Calculated properties

1. amorphous HfSiO4, reaction Si-O + H2S → Si-SH + H-O of one molecule with one Si-O bond, mean over 3 typical bonds: rev-vdW-DF2 on r2SCAN+rVV10 geometries (remark: the same calculation in r2SCAN+rVV10 missed its lab check on reaction energies; a learned potential made the glass; the search is unsure in glasses with a metal) energy of the product minus that of the free molecule plus the empty glass 1.35 eV
2. clean MgO(100) surface, one impact of a neutral 50 eV Ar atom, incident along the normal, aimed at a point 0.1 Å from the middle of the widest gap between the top atoms, on a line that passes 1.40 Å from O at the top and 1.45 Å from Mg at the top, slab at 0 K: RPBE molecular dynamics (remark: not checked against measurements; one trajectory, not a mean) final kinetic energy of the scattered Ar atom 0.14 eV, fraction of incident energy retained by the reflected Ar 0.3 %
3. amorphous Ga-Zn oxide (Ga:Zn = 1:2), Zn atom (bonded to 4 O; 3.38 Å from the defect) at an O vacancy holding two H (charge +2; as one H on metal and a hydroxyl; the missing O was bonded to 1 Ga and 3 Zn; nearest metals Ga at 1.7 Å, Zn at 2.3 Å, Zn at 2.8 Å, Zn at 3.0 Å and Zn at 3.4 Å): r2SCAN (remark: not checked against measurements; a learned potential made the glass; without the cell's charged background, about 0.2 eV higher per unit of positive charge; with the core hole its sign may differ) Zn 1s BE shift (initial state only) vs. mean Zn BE of the defect-free film -0.03 eV, ΔE_B(Zn 1s, initial state) with respect to the same site in the defect-free cell 0.08 eV
4. a-InZnO (In:Zn = 1:3), O atom (bonded to 2 In and 2 Zn at 1.97 to 2.24 Å), defect-free quenched configuration #5: LAK on r2SCAN geometries (remark: such values missed their lab check; a learned potential made the glass) ¹⁷O quadrupole coupling C_Q (eQV_zz/h) 2.27 MHz
5. reaction Ru(cod)(CO)3* → Ru(cod)(CO)2* + CO* on Ru(0001) precovered with 1.3 cod per nm², 1.59 nm² cell, cod: 1,5-cyclooctadiene: harmonic transition-state theory on r2SCAN+rVV10//rev-vdW-DF2 (remark: the same calculation in rev-vdW-DF2 missed its lab check on clean surfaces' barriers; an adsorbed state may be short-lived; no saddle, as the path falls straight to the products; may be too fast, as any rise to the separated fragments isn't counted) decadic logarithm of the forward rate coefficient in s⁻¹ at 200 °C 12.7, decadic logarithm of the forward rate coefficient in s⁻¹ at 300 °C 12.7, decadic logarithm of the forward rate coefficient in s⁻¹ at 400 °C 12.8
6. cluster of 5 cobalt atoms on a silanized, (101)-oriented α-cristobalite SiO2 substrate with 2.4 trimethylsilyloxy and 2.4 OH groups per square nanometre, energetically preferred flat adsorption geometry: r2SCAN+rVV10 (remark: may include a change of the surface itself; an atom lies within the surface; the flat form may be barely stable, or a saddle; the flat form isn't level) minimum Co-Co interatomic distance in the cluster 2.23 Å, minimum distance to surface H atoms 1.82 Å, q_B(cluster) 0.44 e, cluster-projected net spin moment, Hirshfeld scheme 9.1 μB, E_adh, frozen free-cluster reference (positive = bound) 1.30 eV
7. C on O's site with added F near the interface of amorphous HfO2 on amorphous InGaZnO4, 0.9 Å into the amorphous InGaZnO4 from interface 1: HSE06 (remark: one site in one model; this method missed its lab check) isotropic C-13 hyperfine parameter of the atom with the largest spin population, charge 0 52.8 MHz
8. reaction Hf(CH3)(NH2)Cp2* → Hf(NH2)Cp2* + CH3* on Hf/N-terminated HfN(100): RPBE//rev-vdW-DF2 (remark: this method puts whole depositions too far uphill) ΔE_r (each adsorbed species calculated separately) -0.37 eV
9. hexagonal La2O3, substitutional Si impurity at the La site next to a substitutional N impurity at the O site (Si_La–N_O), charge +1, spin 1/2, on the O site with 6 La at a mean 2.73 Å, about Cs symmetry, nucleus: La with 6 O at 2.37 to 2.68 Å and 1 N at 2.69 Å, 2.69 Å from the atom with the most spin, mean of 2 alike: DD-PBE0 on HSE06 geometries (remark: this charge is never the stable one; the isotropic part lacks core polarization) ¹³⁹La isotropic hyperfine coupling constant -16.0 MHz, lanthanum-139 axial hyperfine parameter b (with A∥ = a + 2b) 3.09 MHz
10. aqueous-phase reaction of HF2⁻ with GeH2(GeH3)-GeH3 (Ge cluster model) that breaks the Ge-Ge bond, 2 more waters included explicitly, 1 mol dm⁻³ etchant, proceeds directly with no adduct: PBE0-D3(BJ)/SMD//B3LYP-D4 (remark: this method missed its lab check; a lower path may exist; ωB97M-V's barriers for Ge and SiGe are far above those from measured etch rates) maximum Gibbs energy rise from the reactants or any minimum to a later transition state at 25 °C 155.9 kJ mol⁻¹, log₁₀(k_TST/s⁻¹) per bond (25 °C, [etchant] = 1 M) -14.5
11. HfZrO4 [Pc, No. 7], Zr vacancy defect next to a substitutional W impurity at the Hf site (Vac_Zr–W_Hf), polar orthorhombic phase, Hf and Zr in alternate (001) planes, charge -1, spin 1/2, about C1 symmetry, nucleus: Zr with 7 O at 2.00 to 2.29 Å, 2.13 Å from the atom with the most spin: DD-PBE0 on HSE06 geometries (remark: this charge is never the stable one; the isotropic part lacks core polarization) axial hyperfine parameter b of ⁹¹Zr (defined by A∥ = a + 2b) -1.26 MHz
12. amorphous In-Zn oxide (In:Zn = 2:1), O atom (bonded to 3 In at 2.05 to 2.09 Å), defect-free, quenched sample 7: LAK on r2SCAN geometries (remark: such values missed their lab check; a learned potential made the glass) ¹⁷O quadrupole coupling C_Q (eQV_zz/h) 2.72 MHz
13. alpha-GeSe, Cr interstitial defect (Cr_i): HSE06 d_NN(Cr–Se) at q = -1 2.42 Å
14. gas-phase formation of TiH4 and SiH3F from TiH3F and SiH4 via ligand exchange: PW6B95-D3(BJ)//ωB97X-D3(BJ) (remark: not checked against measurements) enthalpy change from reactants to products at 298 K 122.7 kJ mol⁻¹
15. amorphous Al2SiO5, one Ne atom, at one cell's lowest site, centred 2.49 Å from the nearest atom of the undisturbed glass, closest contact Ne to O 2.69 Å: rev-vdW-DF2 on r2SCAN+rVV10 geometries (remark: not checked against measurements; a learned potential made the glass; bonds of the glass change; counted from a lower form of the glass) solution energy E_sol (gas-phase reference, negative = bound) 0.14 eV
16. interstitial C near the interface of nitrided SiO2 on 4H-SiC(11-20), 0.9 Å into the amorphous SiO2 from interface 2, bonded to 1 N at charge +2, bonded to 1 H + 1 O + 2 Si at charge -2: HSE06 (remark: one site in one model; the defect moves or rebonds away from this site) net spin magnetic moment in charge state -1 1 μB, C–H bond length, the shortest bond of the C atom, in charge state -1 1.077 Å, partial charge of the carbon atom from intrinsic atomic orbitals, charge state -1 -0.30 e, largest Hirshfeld atomic magnetic moment, on C, in charge state -1 0.56 μB
17. chlorine diffusion along the Σ5 (310)[001] symmetric tilt grain boundary in fcc copper: r2SCAN (remark: this method missed its lab check) Q ∥ [001] (incl. any defect formation) 1.00 eV, Q ∥ [1-30] (incl. any defect formation) 1.35 eV, activation energy in the easiest direction minus the bulk value -0.44 eV, E_a,gb(min) − E_a,bulk + ΔE_seg -1.76 eV
18. a-GaZnO (Ga:Zn = 2:1), O atom (bonded to 2 Ga and 1 Zn; 3.18 Å from the defect) at interstitial H (charge -1; as a hydroxyl; nearest metals Ga at 2.4 Å, Zn at 2.5 Å, Ga at 2.7 Å, Zn at 2.8 Å and Ga at 2.9 Å): LAK on r2SCAN geometries (remark: such values missed their lab check; a learned potential made the glass; metals trap two of the electrons; includes a lasting rearrangement of the glass; the sign means little, as η is near 1) ¹⁷O quadrupole coupling C_Q (eQV_zz/h) 4.77 MHz
19. Co(CO)(NO)* dissociation into Co(NO)* and CO* on the Al/Co-terminated CoAl(110) surface: harmonic transition-state theory on rev-vdW-DF2 (remark: this method missed its lab check on barriers; a ligand is bound by another atom than usual) decadic logarithm of the forward rate coefficient in s⁻¹ at 200 °C 10.4, decadic logarithm of the forward rate coefficient in s⁻¹ at 300 °C 11.1, decadic logarithm of the forward rate coefficient in s⁻¹ at 400 °C 11.6
20. one oxygen atom introduced into the amorphous MoN structure, 1 cell, minimum-energy site, neighbor distances d(Mo) = 2.11, 2.12, 2.12, 2.15 Å, excl. ZPE: RPBE on rescaled r2SCAN geometries (remark: not checked against measurements; a most stable site has a host atom moved to another place, and a lower one may have been missed; a learned potential made the glass) solution energy per atom at the energetically most favourable site, relative to spin-triplet O2(g) -2.39 eV
21. a parallel bilayer of MoSi2N4 sliding from AbBcBbA BcCaCcB to AbBcBbA CaAbAaC stacking, under a vertical pressure of 8 GPa, sites lettered from the bottom, anions in capitals: r2SCAN+rVV10 (remark: not checked against measurements) 2D stiffness coefficient C11 of a single layer 579.1 N/m, 2D stiffness coefficient C12 of a single layer 167.3 N/m
22. tetragonal (P42/nmc) ZrO2 doped with Sr on 3.12% of the cation sites, with compensating vacancies on 1.56% and uncompensated vacancies on 1.56% of the O sites, zero external stress, random alloy modelled by one Zr31SrO62 SQS: LDA (remark: the same calculation in r2SCAN+rVV10 missed its lab check) ⟨ε^S⟩, static relative permittivity 41.6, minimum principal static dielectric constant (clamped, constant strain) 22.9, intermediate principal static dielectric constant (strain-clamped) 49.0, largest principal static ε_r at constant strain 52.8
23. amorphous In-Ga-Zn oxide (In:Ga:Zn = 2:1:3), O atom (bonded to 2 In and 2 Zn; 2.88 Å from the defect) at an O vacancy (charge 0; the missing O was bonded to 3 In and 1 Zn; nearest metals In at 2.2 Å, In at 2.3 Å, Zn at 2.4 Å, Zn at 3.2 Å and Zn at 3.2 Å): LAK on r2SCAN geometries (remark: such values missed their lab check; a learned potential made the glass; it may ionize in a larger cell; includes a lasting rearrangement of the glass) ¹⁷O quadrupole coupling C_Q (eQV_zz/h) 3.56 MHz
24. gaseous MoCl2(CO), name: carbonyldichloromolybdenum: G0W0@ωB97X-D3(BJ)//ωB97X-D3(BJ) (remark: not checked against measurements; a ground state's spin is unsure) E_B of occupied level 1 (numbered from the HOMO, degenerate levels grouped) 8.8 eV, E_B of occupied level 2 (numbered from the HOMO, degenerate levels grouped) 9.7 eV, E_B of occupied level 3 (numbered from the HOMO, degenerate levels grouped) 10.3 eV, E_B of occupied level 4 (numbered from the HOMO, degenerate levels grouped) 11.6 eV, E_B of occupied level 5 (numbered from the HOMO, degenerate levels grouped) 11.8 eV, E_B of occupied level 6 (numbered from the HOMO, degenerate levels grouped) 11.9 eV